a free-standing (211) film of 5 cation layers cut from antipolar orthorhombic (Pbca) Hf0.5Zr0.5O2, indexed on a 10.0 × 5.2 × 5.1 Å cell, Hf and Zr in alternate planes, with 3 HF taken up on each face per 90 Å² cell
functional: r²SCAN+rVV10
remark: not checked against measurements; sensitive to the arrangement of H
mean bond length of F bound to 1 cation (at the face with the higher vacuum level): 1.99 Å
mean Bader charge of F bound to 1 cation (at the face with the higher vacuum level): -0.74 e
average metal–oxygen bond distance for O bonded to 3 cations on the side with the higher vacuum level: 2.14 Å
mean net atomic charge from Bader analysis for oxygen bonded to 3 cations at the surface with the higher vacuum energy level: -1.32 e
average metal–oxygen bond distance for O bonded to 4 cations on the side with the higher vacuum level: 2.17 Å
mean net atomic charge from Bader analysis for oxygen bonded to 4 cations at the surface with the higher vacuum energy level: -1.34 e